r2SCAN meta-GGA run on intermetallic Sc₅Al₂Bi [I4/mcm] finished: volume = 22.4 Å^3/atom
r2SCAN meta-GGA run on intermetallic Mg₃In₄Ga₂ [C2/c] finished: plasma frequency = 5.43 eV, rms Fermi velocity ⟨v_F²⟩^(1/2) = 8.14 ×10⁵ m/s, product of resistivity and mean free path = 14.6 ×10⁻¹⁶ Ω m², lowest plasma frequency ωp = 4.74 eV, highest plasma frequency ωp in any direction = 6.08 eV, ρ0λ along the best axis = 12.2 ×10⁻¹⁶ Ω m²
r2SCAN meta-GGA run on scandium tantalum niobium carbide (Sc₃Ta₂NbC₆) [C2/m] finished: Sc 3d orbital occupancy per atom = 1.8, Ta 5d orbital occupancy per atom = 3.5, Nb 4d orbital occupancy per atom = 3.8, C 2p orbital occupancy per atom = 3.3, carbon 2p band centre (filled states only, Fermi level at zero) = -2.87 eV
r2SCAN meta-GGA run on Ca3Au4Zn4 [Immm] finished: reflectivity at 450 nm = 64 %, reflectivity at 550 nm = 67 %, reflectivity at 633 nm = 73 %, reflectivity at 650 nm = 73 %
r2SCAN meta-GGA run on V4Ga3Al2 [C2/m] finished: single-crystal elastic constant C11 = 206 GPa, single-crystal elastic constant C12 = 117 GPa, single-crystal elastic constant C13 = 53.6 GPa, single-crystal elastic constant C22 = 168 GPa, single-crystal elastic constant C23 = 73.5 GPa, single-crystal elastic constant C33 = 175 GPa
r2SCAN meta-GGA run on La2Pd5Ag [I4/mmm] finished: ⟨q_Bader⟩(La) = 1.47 e, ⟨q_Bader⟩(Pd) = -0.54 e, ⟨q_Bader⟩(Ag) = -0.25 e
r2SCAN meta-GGA run on intermetallic MgCuAu₂ [Fm3̄m] finished: average atomic basin volume of magnesium from Bader analysis = 5.3 Å³, average atomic basin volume of copper from Bader analysis = 12.2 Å³, average atomic basin volume of gold from Bader analysis = 22.9 Å³
r2SCAN+rVV10 run on SrCeAgSe3 [Cmcm] finished: me* along b = 5.9 m_e, electron mass parallel to the a-axis = 12 m_e, effective electron mass in the c direction = 17 m_e
r2SCAN+rVV10 run on cesium sodium magnesium iodide (Cs₃Na₃MgI₈) [R3̄m] finished: volume = 43.8 Å^3/atom
r2SCAN meta-GGA run on Al2 Co2 Fe1 Hf2 Ir1 [P4̄m2] finished: single-crystal elastic constant C11 = 302 GPa, single-crystal elastic constant C12 = 85.2 GPa, single-crystal elastic constant C13 = 125 GPa, single-crystal elastic constant C33 = 274 GPa, single-crystal elastic constant C44 = 113 GPa, single-crystal elastic constant C66 = 82.4 GPa
r2SCAN meta-GGA run on V2MoCr [R-3m] finished: wavelength of the reflectance dip = 710 nm, reflectivity at the dip = 57 %
r2SCAN meta-GGA run on intermetallic Ca₃Mg₄Sn₄ [Immm] finished: dNN(Mg–Sn) = 2.86 Å, dNN(Ca–Sn) = 3.34 Å
r2SCAN meta-GGA run on intermetallic YNi₂Al₃ [Cmcm] finished: volume = 15.9 Å^3/atom
r2SCAN meta-GGA run on calcium platinum indium germanide (Ca₂Pt₄InGe₃) [P4̄m2] finished: plasma frequency = 4.58 eV, rms Fermi velocity ⟨v_F²⟩^(1/2) = 5.90 ×10⁵ m/s, product of resistivity and mean free path = 14.2 ×10⁻¹⁶ Ω m², lowest plasma frequency ωp = 2.96 eV, highest plasma frequency ωp in any direction = 5.21 eV, ρ0λ along the best axis = 10.8 ×10⁻¹⁶ Ω m²
r2SCAN meta-GGA run on intermetallic Ni₂MnIn [Fm3̄m] (remark: elastically unstable) finished: ρ = 8.71 g/cm³
r2SCAN + SOC run on Cd1 Ga2 O6 Si1 [C2/c] finished: r2SCAN band gap with spin-orbit coupling = 2.88 eV